Compound & System & Theory & Remark & Result \\
\hline
thermal ALD of ZrSi2 onto the Si-terminated ZrSi2(021) substrate (c < a < b axis convention) from ZrF4, then SiH3Cl & doses: 10 Pa for 2 s then 100 Pa for 10 s, with 5 s purges & a mean-field microkinetic model on r²SCAN+rVV10//rev-vdW-DF2 (worse than guessing on published processes) & this model missed its lab check; some by-products' volatility is assumed; self-limited growth & net growth per cycle (GPC) of Si at 400 °C 0.93 atoms/nm²; net growth per cycle (GPC) of Zr at 400 °C 0.48 atoms/nm² \\
thermal ALD of TiSi2 on Si-terminated C49-TiSi2(021) (axes a < c < b) from Ti(CH3)Cl3, then SiH4 & doses: 10 Pa for 2 s then 100 Pa for 10 s, with 5 s purges & a mean-field microkinetic model on optB88-vdW//rev-vdW-DF2 (worse than guessing on published processes) & this model missed its lab check; the model has no sink for the precursor's carbon, so any that stays limits growth; no growth of TiSi2, with solid SiC favoured; that may be false, as this functional puts deposition too far uphill & net growth per cycle (GPC) of Si at 300 °C 0.00 atoms/nm²; net growth per cycle (GPC) of Ti at 300 °C 0.00 atoms/nm²; net growth per cycle (GPC) of Si at 400 °C 0.00 atoms/nm²; net growth per cycle (GPC) of Ti at 400 °C 0.00 atoms/nm² \\